Calculated properties

amorphous InGaZnO4, In atom (neighbours O at 2.01, 2.11, 2.20, 2.22 and 2.30 Å; nearest metal Ga at 3.13 Å; 4.67 Å from the defect) at an O vacancy (charge +1; the missing O was bonded to 1 In, 1 Ga and 1 Zn; nearest metals Ga at 1.9 Å, Zn at 2.3 Å, In at 2.5 Å, Zn at 3.2 Å and In at 3.4 Å) by DFT-r2SCAN (remark: a learned potential made the glass; it may ionize in a larger cell; this form is never the stable one in HSE06) → N_s↑ − N_s↓ in the atom's PAW sphere 0.006 electrons, p spin population ρ_p inside the atom's PAW sphere 0.003 electrons, d component of the site-projected spin magnetisation (PAW sphere) 0.001 electrons